Calculated properties

Crystal, Space group, System, Functional, Remark, Result
LaCuInGa2, "Imm2, no. 44", -, optPBE-vdW, -, electronic DOS in a window of about ±0.4 eV centered on the Fermi energy 0.335 states/eV per atom
AgHgGa2O4, "P-6m2, no. 187", -, rSCAN, -, electronic DOS in a window of about ±0.4 eV centered on the Fermi energy 0.257 states/eV per atom
WC-type RuB, -, -, AM05, -, electronic DOS in a window of about ±0.4 eV centered on the Fermi energy 0.294 states/eV per atom
YSiGe, "P6/mmm, no. 191", 4 + 4 superlattice, DFT (PBEsol), -, electronic DOS in a window of about ±0.4 eV centered on the Fermi energy 0.501 states/eV per atom
MnCo2Al4, P4/mmm, -, DFT (LDA), not the ground state, electronic DOS in a window of about ±0.4 eV centered on the Fermi energy 0.667 states/eV per atom; spin polarisation in the vicinity of the Fermi level -36.46 %; largest single-site spin moment (m_max) 1.292 μ_B; magnetocrystalline anisotropy energy E_MCA (positive favors an easy axis) 0.016 meV per atom; Ku 0.198 MJ/m³; local orbital moment on the most magnetic species 0.043 μ_B
NbSeS, "P3m1, no. 156", 4 + 4 superlattice, DFT (LDA), -, electronic DOS in a window of about ±0.4 eV centered on the Fermi energy 0.540 states/eV per atom
Ti2TaVN2, P4mm, -, DFT (r2SCAN), -, electronic DOS in a window of about ±0.4 eV centered on the Fermi energy 0.498 states/eV per atom
Y6PdPtZn4, Pmmm, 1 + 1 superlattice, WC, -, electronic DOS in a window of about ±0.4 eV centered on the Fermi energy 0.694 states/eV per atom
Pd2AgSn, "Fm-3m, no. 225", -, DFT (LDA), -, electronic DOS in a window of about ±0.4 eV centered on the Fermi energy 0.399 states/eV per atom
MoWRhCo, "Pmmm, no. 47", 2 + 2 superlattice, r2SCAN+rVV10, "doubtful: differences from other cells or methods may come from unequal k-meshes, smearings or other settings", electronic DOS in a window of about ±0.4 eV centered on the Fermi energy 0.659 states/eV per atom
LaNiCuSi2, "P4/nmm, no. 129", -, LAK, -, electronic DOS in a window of about ±0.4 eV centered on the Fermi energy 0.373 states/eV per atom
Ta3Te, "Pm-3n, no. 223", -, DFT (PBEsol), -, electronic DOS in a window of about ±0.4 eV centered on the Fermi energy 0.507 states/eV per atom
A15 Nb3Al, -, -, MS2, -, electronic DOS in a window of about ±0.4 eV centered on the Fermi energy 1.263 states/eV per atom
MoNi3Cu2Pd2, "Pmm2, no. 25", 1 + 1 superlattice, HISS, -, electronic DOS in a window of about ±0.4 eV centered on the Fermi energy 0.512 states/eV per atom
Hf2Zr2RuRh3, "Amm2, no. 38", 1 + 1 superlattice, MS0, -, electronic DOS in a window of about ±0.4 eV centered on the Fermi energy 0.431 states/eV per atom
Nb4PdIn, "Cmmm, no. 65", -, SCAN, -, electronic DOS in a window of about ±0.4 eV centered on the Fermi energy 0.679 states/eV per atom